crystal & case & theory & remark & log10 of the equilibrium constant at 25 °C \\
\hline
[Zr(H$_3$SiO$_4$)(OH)(H$_2$O)$_6$]²⁺ + H$_4$SiO$_4$ ⇌ [Zr(H$_3$SiO$_4$)$_2$(H$_2$O)$_6$]²⁺ + H$_2$O in water & ligand, in any protonation state: silicate & LC-ωPBE-D3(BJ)/SMD//B3LYP-D4 with no outer waters & not checked against measurements, and ωB97M-V/SMD's mean absolute error on binding constants is 9.3 log units & 3.8 \\
aqueous reaction [TeO(C$_2$O$_4$)(OH)$_3$]⁻ + C$_2$H$_2$O$_4$ → [TeO(C$_2$HO$_4$)$_2$(OH)$_3$]⁻ & ligand, in any protonation state: oxalate & PBE0-D3(BJ)/SMD//B3LYP-D4 with no outer waters & not checked against measurements, and ωB97M-V/SMD's mean absolute error on binding constants is 9.3 log units & -7.8 \\
the aqueous equilibrium [Sn(OH)6]²⁻ + C6H8O7 ⇌ [Sn(C6H5O7)(OH)3]²⁻ + 3 H2O & ligand, in any protonation state: citrate & r2SCAN-D4/SMD//B3LYP-D4 with no outer waters & not checked against measurements, and ωB97M-V/SMD's mean absolute error on binding constants is 9.3 log units & 25.8 \\
conversion of [Zr(OH)$_2$(H$_2$O)$_6$]²⁺ to [Zr(C$_6$H$_5$O$_3$)(OH)(H$_2$O)$_4$]²⁺ in water with uptake of one C$_6$H$_6$O$_3$ and loss of 3 H$_2$O & ligand, in any protonation state: maltolate & r2SCAN-D4/SMD//B3LYP-D4 with 12 explicit outer waters & not checked against measurements, and ωB97M-V/SMD's mean absolute error on binding constants is 2.5 log units & 8.4 \\
reaction [Ru(OH)$_4$(H$_2$O)$_2$] + H$_3$PO$_4$ ⇌ [Ru(H$_2$PO$_4$)(OH)$_3$(H$_2$O)$_2$] + H$_2$O in aqueous solution & ligand, in any protonation state: phosphate & LC-ωPBE-D3(BJ)/SMD//B3LYP-D4 with no outer waters & not checked against measurements, and ωB97M-V/SMD's mean absolute error on binding constants is 9.3 log units & 9.3 \\